Simulation summary

formula; space group; theory; volume per atom [Å³/atom]
Al₅Ni₃PtRu; P4mm, no. 99; PBEsol; 12.6